Ga3Hf2Ir3Mg3Ti (Imm2), +3.6% biaxial strain parallel to (001), zero out-of-plane strain / DFT (PBEsol) (remark: doubtful) / static dielectric constant: 45.1
CaCd3O4 (Pm-3m) / DFT (LDA) / lowest optical phonon at the zone centre (negative if imaginary): 102.0 cm⁻¹